SevenNet-l3i5 (machine-learned potential) predicts that CdLiCsO2 [C2/m, no. 12] has an isotropic shear modulus μ (Hill approximation) of 16.67 GPa, a Young's modulus (Voigt–Reuss–Hill average) of 43.77 GPa, a polycrystalline Poisson's ratio ν (Hill average) of 0.312, an isotropic aggregate VP of 3.457 km s⁻¹, a transverse elastic wave velocity in the polycrystal of 1.805 km s⁻¹ and a θD from the mean sound velocity of 227.5 K.
PET-MAD-S 1.6 (machine-learned potential) predicts that Mo5Nb [C2/m, no. 12] has an isotropic shear modulus μ (Hill approximation) of 85.11 GPa, a Young's modulus (Voigt–Reuss–Hill average) of 218.0 GPa, a polycrystalline Poisson's ratio ν (Hill average) of 0.281, an isotropic aggregate VP of 5.314 km s⁻¹, a transverse elastic wave velocity in the polycrystal of 2.935 km s⁻¹ and a θD from the mean sound velocity of 386.1 K.